First-principles data

rhombohedral Ca$_{2}$Pt$_{3}$Ag (space group R-3m) by HSE06 → B$_{0}$ 116 GPa
trigonal In$_{2}$SiGeO$_{6}$ (space group P31m) by PBEsol → B$_{0}$ 113 GPa
triclinic Cs$_{3}$KAg$_{4}$O$_{4}$ (space group P1) by PBEsol → B$_{0}$ 22 GPa
MgZr3N (space group Pm-3m) by PET-OMAD-S (machine-learned potential) → B$_{0}$ 124 GPa
Ca2Pt2Sn (space group Immm) by HSE06 → B$_{0}$ 83 GPa
cubic K$_{2}$NaP (space group F-43m) by PBEsol → B$_{0}$ 21 GPa
Ba2Ca2Ag4As3P (space group Cm) by PBEsol → B$_{0}$ 58 GPa
tetragonal Co$_{4}$Al$_{3}$Si (space group P4/mmm) by HSE06 (remark: doubtful) → B$_{0}$ 146 GPa